## CrVN2 [P4/mmm]
SevenNet-l3i5 (machine-learned potential) results
formation energy per atom: -0.75 eV per atom

## ReTiS4, free-standing 2D crystal
DFT-r2SCAN results
remark: doubtful: it includes the strain energy of another functional's geometry
formation energy per atom: -1.00 eV per atom